Computed values

We ran PET-MAD (a learned potential) on Si hopping along Si²⁺-O-Si⁴⁺ at a Si(111)/SiO2 interface, model A (across 5: Si-O-Si 130°) at +5.0% strain and found that its formation energy relative to the atom in crystalline Si is 2.47 eV and its energy change in the hop is 0.531 eV.

We ran hybrid DFT (HSE06) on O migration along the Si⁰–Si²⁺–O path at the Si(001)/SiO2 interface under +2.0% strain (model B, entry 35, Si–Si bond length 2.42 Å, Si–O–Si bond angle 145°) and found that its formation energy relative to the atom in crystalline Si is -1.78 eV, its energy change in the hop is 5.96 eV and its migration barrier is 6.76 eV.

When C hopping along S(for O)-Si⁴⁺-O at a Si(001)/SiO2 interface, model B (around 12: Si-O-Si 138° and 133°) at -3.0% strain is calculated with PET-MAD (a learned potential), the formation energy relative to the atom in crystalline Si is 3.92 eV and the energy change in the hop is 0.380 eV.

When the Si³⁺–O–Ge pathway for Si migration with germanium in place of Si⁴⁺ in model A of the Si(110)–SiO2 interface (across 1, θ(Si–O–Si) = 125°, strain ε = -0.1%) is calculated with PET-MAD (a learned potential), the formation energy relative to the atom in crystalline Si is 3.13 eV and the energy change in the hop is -0.999 eV.

When Ge hopping along O-Si⁴⁺-O at a Si(110)/SiO2 interface, model A (around 21: Si-O-Si 141° and 117°) at -0.1% strain is calculated with PET-MAD (a learned potential), the formation energy relative to the atom in crystalline Si is 4.69 eV and the migration barrier is 0.207 eV.

We ran PET-MAD (a learned potential) on the Si diffusion hop via O-Si⁴⁺-NH, with NH on the O site, in SiO2/Si(001) interface model A (around site 19, ∠Si-O-Si = 144° and 155°) and found that its formation energy relative to the atom in crystalline Si is 2.95 eV and its energy change in the hop is 0.654 eV.

When Sb diffusion via the Si²⁺-Si³⁺-O pathway at a SiO2/Si(001) interface (model B, entry 6: d(Si-Si) = 2.32 Å, ∠Si-O-Si = 137°) is calculated with hybrid DFT (HSE06), the formation energy relative to the atom in crystalline Si is 4.27 eV, the energy change in the hop is -0.655 eV and the migration barrier is 0 eV.

We ran PET-MAD (a learned potential, repeats: 2x2x1) on N hopping along O-Si⁴⁺-O in amorphous SiO2, model A (around 59: Si-O-Si 133° and 174°) at +4.5% strain and found that its formation energy relative to the atom in crystalline Si is 3.31 eV and its energy change in the hop is 0.899 eV.

When P migration along the Si⁰-Si³⁺-O path at a rough Si(001)/SiO2 interface (entry 19, Si-Si bond length 2.35 Å, Si-O-Si angle 140°) is calculated with PET-MAD (a learned potential), the formation energy relative to the atom in crystalline Si is 2.36 eV and the migration barrier is 2.50 eV.

We ran hybrid DFT (HSE06) on carbon diffusing through the Si⁰-Si³⁺-O linkage in model H of the SiO2/Si(110) interface (entry 38, with Si-Si distance 2.33 Å and Si-O-Si bond angle 137°) and found that its formation energy relative to the atom in crystalline Si is 0.363 eV, its energy change in the hop is 3.95 eV and its migration barrier is 4.26 eV.

When the Si⁰–Si²⁺–O hop of one boron atom at a rough Si(001)–SiO2 boundary (no. 27, with Si–Si = 2.45 Å and Si–O–Si = 142°) is calculated with PET-MAD (a learned potential), the formation energy relative to the atom in crystalline Si is 1.55 eV and the energy change in the hop is -0.00891 eV.

When B migration along Ge–O–C (Ge on a Si²⁺ site, C on a Si³⁺ site) at the Si(001)/SiO2 interface under +5.0% strain (model B, across bridge 19, Si–O–Si angle 148°) is calculated with HSE06 (VASP, on relaxed structures), the formation energy relative to the atom in crystalline Si is 1.57 eV and the energy change in the hop is -1.38 eV.